{"formula": "Hf at the Σ13 (320)[001] symmetric tilt grain boundary in fcc Cu", "case": "one solute atom per 0.69 nm²", "xc": "r2SCAN", "remark": "this method missed its lab check", "segregation energy from a substitutional site in bulk Cu (negative if bound) (most stable site) [eV]": -1.15}